Calculated properties

1. Si(100)-(2×1), with one H on each dimer atom, etch step (*Si)2(*SiH)GeF + HF(g) + H2O(g) → (*Si)2GeF2 + *SiH2 + H2O(g) (HF breaking the Ge-Si dimer bond, with H2O as the proton's relay; Ge in place of the reacting Si atom), 1.18 nm² cell: ωB97M-V//r2SCAN+rVV10 (remark: not checked against measurements) coadsorption energy of the two molecules before reaction (negative = bound) -0.90 eV, reaction energy from the separated reactants to the separated products -0.75 eV, E(adsorbed products) − E(separated reactants) -1.08 eV, energy change on desorption of the gaseous product 0.33 eV
2. clean (110)-oriented InP surface, reaction P2(g) → P2* (adsorption of a growth species), simulation box cross-sectional area: 1.47 nm2: RPBE//r2SCAN+rVV10 (remark: not checked against measurements) adsorption energy (negative if bound) -0.47 eV
3. isolated neutral Mo–Ru diatomic system, lowest-energy state found, with respect to the isolated atoms: scalar-relativistic PBE0 (remark: not checked against measurements) interaction energy at a separation of 0.7 Å 895.6 eV, interaction energy at a separation of 0.8 Å 525.1 eV, interaction energy at a separation of 0.9 Å 305.2 eV, interaction energy at a separation of 1 Å 179.3 eV, interaction energy at a separation of 1.1 Å 106.2 eV, interaction energy at a separation of 1.2 Å 62.10 eV
4. LaAlO3 in the amorphous state, reaction La-O + HF → La-F + H-O of one molecule with one La-O bond, one scissile bond of 2.53 Å picked for a low-energy TS, attacked La centre bearing 6 O, departing O bearing 1 Al and 3 La at 96°, 98° and 174° to the scissile bond: r2SCAN+rVV10 (remark: a learned potential made the glass; the molecule falls apart with no barrier; the attacked bond doesn't fully break) calculated band gap Eg of the simulation cell (Γ point, product) 4.27 eV
5. anatase-type TiO2 with Si occupying 1 of the Ti sites in 16 formula units, stress-free, space group P-4m2, the ideal anatase cell's axes a ≤ b, single domain at 0 K and fixed strain: r2SCAN+rVV10 with PBEsol's Born charges and ε∞ (remark: this method missed its lab check) orientationally averaged static dielectric constant 41.9, static k-value in the a direction 50.0, total (electronic + ionic) dielectric constant along b 50.0, static εr along c 25.6
6. unsaturated bond on a C atom bonded to three Si atoms, close to the interface of Al2O3 on 4H-SiC(0001), distance from interface 2 1.1 Å, within 4H-SiC, (000-1) C-face in contact with Al2O3: TASK (remark: one site in one model; shallow levels aren't counted) q(EF = E_VBM), 4H-SiC 0.00 e, stable charge state at the CBM of 4H-SiC -1 e
7. HfZrO4 (hafnium zirconate) [P-1], Ti interstitial defect (Ti_i), alloy with an ordered atomic arrangement: DD-RSH-CAM (remark: a lower state may be missing; this method missed its lab check on levels) zero-phonon transition energy for electron capture by the q = +4 defect 3.59 eV, lattice reorganization energy λ (e⁻ capture, initial q = +4) 1.36 eV, average phonon energy ⟨ħω⟩ for electron trapping at a defect of charge +4 73 meV, Huang–Rhys factor S (lower bound, electron capture, q = +4) 18.6, classical CC-diagram barrier to nonradiative electron trapping by a defect of charge +4 0.91 eV, free-to-bound emission peak (radiative electron capture, initial q = +4) 2.23 eV
8. reaction Mo(N(CH3)2)* → Mo(CH3NCH2)* + H* on Si-terminated hexagonal MoSi2(10-11): RPBE//rev-vdW-DF2 (remark: this method puts whole depositions too far uphill) ΔrE for separately adsorbed species 0.41 eV